Computed values

Si (100) with an AlInAs₂ (001) [zincblende (100)] overlayer by r2SCAN+rVV10 => shortest distance across 2.45 Å, interface dipole -0.672 eV
Fm-3m TaN(100) on I4/mmm CaO2(001) by r2SCAN+rVV10 => shortest distance across 1.74 Å, interface dipole -2.02 eV